First-principles data

Q: What does AM05 give for MgAu2ZnGa in P3m1, trigonal (remark: doubtful: it includes the strain energy of another functional's geometry)?
A: The E_f is -0.34 eV/atom.